Simulation summary

- LaPd₂Ga (space group R3̄m): PBEsol elastic tensor component C13 68.51 GPa, elastic tensor component C33 114.3 GPa, elastic tensor component C44 24.60 GPa, ν_VRH 0.350, longitudinal sound velocity vl (polycrystalline) 3.956 km s⁻¹, isotropic aggregate VS 1.901 km s⁻¹
- BeCd₃S₂Se₂ (space group R3m): PBEsol elastic tensor component C13 44.10 GPa, elastic tensor component C33 117.3 GPa, elastic tensor component C44 16.04 GPa, ν_VRH 0.358, longitudinal sound velocity vl (polycrystalline) 4.120 km s⁻¹, isotropic aggregate VS 1.937 km s⁻¹
- Mg₂SeBr₂ (space group P3̄m1): rev-vdW-DF2 elastic tensor component C13 10.42 GPa, elastic tensor component C33 35.31 GPa, elastic tensor component C44 8.10 GPa, ν_VRH 0.258
- WMoPt₂ (space group P4/mmm): PBEsol elastic tensor component C13 217.2 GPa, elastic tensor component C33 501.9 GPa, elastic tensor component C44 205.4 GPa, intraband plasma frequency ωp (isotropic average) 6.334 eV, basal-plane Drude plasma energy ħω_p 6.716 eV, Drude plasma energy ħω_p along the c axis 5.490 eV
- ScInAl₂O₆ (space group P3̄m1): PBEsol elastic tensor component C13 143.4 GPa, elastic tensor component C33 314.0 GPa, elastic tensor component C44 124.2 GPa, ν_VRH 0.293, longitudinal sound velocity vl (polycrystalline) 8.266 km s⁻¹, isotropic aggregate VS 4.475 km s⁻¹
- Fe2CuAl3 (space group P4/mmm): PBEsol elastic tensor component C13 125.5 GPa, elastic tensor component C33 244.7 GPa, elastic tensor component C44 127.1 GPa, maximum spin magnetic moment on a single atom 0.183 μB, ν_VRH 0.267, longitudinal sound velocity vl (polycrystalline) 7.027 km s⁻¹
- Ba₂MgAu (space group P4/mmm): HSE06 elastic tensor component C13 15.72 GPa, elastic tensor component C33 27.92 GPa, elastic tensor component C44 12.88 GPa, ν_VRH 0.270, longitudinal sound velocity vl (polycrystalline) 2.581 km s⁻¹, isotropic aggregate VS 1.449 km s⁻¹
- SrNiH₆ (space group R3̄m): AM05 elastic tensor component C13 22.64 GPa, elastic tensor component C33 59.19 GPa, elastic tensor component C44 21.54 GPa, ν_VRH 0.238, longitudinal sound velocity vl (polycrystalline) 4.484 km s⁻¹, isotropic aggregate VS 2.630 km s⁻¹
- Ba₄N₂HCl (space group R3̄m): HSE06 elastic tensor component C13 21.84 GPa, elastic tensor component C33 65.22 GPa, elastic tensor component C44 19.15 GPa, ν_VRH 0.280, longitudinal sound velocity vl (polycrystalline) 3.635 km s⁻¹, isotropic aggregate VS 2.011 km s⁻¹
- Ba2SrS3 (space group P-3m1): PBEsol elastic tensor component C13 35.02 GPa, elastic tensor component C33 76.79 GPa, elastic tensor component C44 37.28 GPa, ν_VRH 0.257, longitudinal sound velocity vl (polycrystalline) 4.502 km s⁻¹, isotropic aggregate VS 2.576 km s⁻¹
- TiGe2O6 (space group P-31m): PBEsol elastic tensor component C13 150.1 GPa, elastic tensor component C33 329.8 GPa, elastic tensor component C44 167.0 GPa, ν_VRH 0.254, longitudinal sound velocity vl (polycrystalline) 8.688 km s⁻¹, isotropic aggregate VS 4.991 km s⁻¹
- MgZnSn₂O₆ (space group R3): PBEsol elastic tensor component C13 89.59 GPa, elastic tensor component C33 218.9 GPa, elastic tensor component C44 49.40 GPa, ν_VRH 0.320, longitudinal sound velocity vl (polycrystalline) 6.239 km s⁻¹, isotropic aggregate VS 3.207 km s⁻¹
- BaSr₂Bi₂ (space group P3̄m1): PBEsol elastic tensor component C13 22.14 GPa, elastic tensor component C33 23.70 GPa, elastic tensor component C44 19.01 GPa, ν_VRH 0.290, longitudinal sound velocity vl (polycrystalline) 2.700 km s⁻¹, isotropic aggregate VS 1.468 km s⁻¹
- In2GaAlSb4 (space group P-4m2): r2SCAN elastic tensor component C13 36.63 GPa, elastic tensor component C33 73.55 GPa, elastic tensor component C44 34.65 GPa, ν_VRH 0.266, estimated Vickers hardness (empirical correlation) 4.098 GPa, longitudinal sound velocity vl (polycrystalline) 4.023 km s⁻¹
- AlAsSiSe (space group P3m1): rVV10 elastic tensor component C13 14.29 GPa, elastic tensor component C33 32.26 GPa, elastic tensor component C44 8.68 GPa, ν_VRH 0.259
- BaS₂O₆ (space group R3): rVV10 elastic tensor component C13 -3.09 GPa, elastic tensor component C33 10.60 GPa, elastic tensor component C44 4.65 GPa, ν_VRH 0.236
- TaCrSiC₃ (space group P3m1): PBEsol elastic tensor component C13 121.1 GPa, elastic tensor component C33 338.2 GPa, elastic tensor component C44 37.62 GPa, maximum spin magnetic moment on a single atom 1.256 μB, ν_VRH 0.340, longitudinal sound velocity vl (polycrystalline) 6.593 km s⁻¹
- LuTl₂InCl₆ (space group R3): PBEsol elastic tensor component C13 15.26 GPa, elastic tensor component C33 14.13 GPa, elastic tensor component C44 6.49 GPa, ν_VRH 0.393, longitudinal sound velocity vl (polycrystalline) 2.171 km s⁻¹, isotropic aggregate VS 0.910 km s⁻¹
- Al₃As₂Sb (space group P3m1): PBEsol elastic tensor component C13 32.80 GPa, elastic tensor component C33 134.1 GPa, elastic tensor component C44 26.86 GPa, ν_VRH 0.278, estimated Vickers hardness (empirical correlation) 5.071 GPa, longitudinal sound velocity vl (polycrystalline) 5.282 km s⁻¹
- HfIn₂Ga (space group I4̄m2): HISS elastic tensor component C13 51.74 GPa, elastic tensor component C33 167.8 GPa, elastic tensor component C44 53.07 GPa, ν_VRH 0.261, longitudinal sound velocity vl (polycrystalline) 4.153 km s⁻¹, isotropic aggregate VS 2.361 km s⁻¹
- LaIrPt (space group P6̄m2): PBEsol elastic tensor component C13 66.93 GPa, elastic tensor component C33 148.0 GPa, elastic tensor component C44 32.22 GPa, intraband plasma frequency ωp (isotropic average) 1.668 eV, basal-plane Drude plasma energy ħω_p 1.673 eV, Drude plasma energy ħω_p along the c axis 1.658 eV
- KNaPb₂Br₆ (space group R3): PBEsol elastic tensor component C13 16.62 GPa, elastic tensor component C33 22.94 GPa, elastic tensor component C44 7.61 GPa, ν_VRH 0.375, longitudinal sound velocity vl (polycrystalline) 2.438 km s⁻¹, isotropic aggregate VS 1.089 km s⁻¹
- Ca₂AuPd (space group P4/mmm): r2SCAN elastic tensor component C13 42.48 GPa, elastic tensor component C33 91.48 GPa, elastic tensor component C44 27.44 GPa, ν_VRH 0.306, longitudinal sound velocity vl (polycrystalline) 3.625 km s⁻¹, isotropic aggregate VS 1.916 km s⁻¹
- Na2Mg2PSb (space group P4mm): PBEsol elastic tensor component C13 18.74 GPa, elastic tensor component C33 62.12 GPa, elastic tensor component C44 15.15 GPa, ν_VRH 0.255, longitudinal sound velocity vl (polycrystalline) 4.565 km s⁻¹, isotropic aggregate VS 2.618 km s⁻¹